Calculations on Rb3PdO2 in P41212 with r2SCAN meta-GGA yield an average volume per atom of 25 Å³/atom. Calculations on Cu5FeSc6O13 in P3m1 with r2SCAN+U yield a magnetization M of 0.0 μB/atom. Calculations on Fe(SCN)2 in C2/m (compare: mixture) with LDA against the same mixture relaxed again yield an E(compound) − E(competing-phase mixture) in DFT-LDA of 413 meV/atom. Calculations on Bi2ZnZrO6 in P21/c with r2SCAN+rVV10 yield a formation energy per atom of -2.1 eV per atom. Calculations on NiBO2 in I-42d with HSE06 hybrid DFT yield a magnetization M of 0.2 μB/atom. With r2SCAN meta-GGA, we obtain for MnNi6Be3Si2 in P4/mmm a magnetization M of 0.0 μB/atom. With r2SCAN meta-GGA, we obtain for CuZr2N3 in P2/c an average volume per atom of 13 Å³/atom. Calculations on ZrW in Imma with r2SCAN meta-GGA yield a formation energy per atom of 0.1 eV per atom. With r2SCAN meta-GGA, we obtain for Ga2HfO5 in P-1 an average volume per atom of 12 Å³/atom. Calculations on Ga5C in I-4m2 with r2SCAN meta-GGA yield a computed band gap Eg of 0.0 eV. With r2SCAN+rVV10, we obtain for Y2Zr2O2N2I3F in C2/m a magnetization M of 0.0 μB/atom. With r2SCAN, quasi-harmonic to first order, we obtain for Zr3OsB4 in Pmmm a r2SCAN-calculated average linear thermal expansivity at room temperature of 5.6 ×10⁻⁶ K⁻¹, a linear thermal expansivity α averaged from 300 K to 1000 K using the r2SCAN meta-GGA of 6.9 ×10⁻⁶ K⁻¹, a mode-averaged Grüneisen parameter at room temperature calculated with the r²SCAN functional of 1.54 and a constant-volume thermal pressure coefficient at room temperature from the r2SCAN functional of 3.89 MPa/K.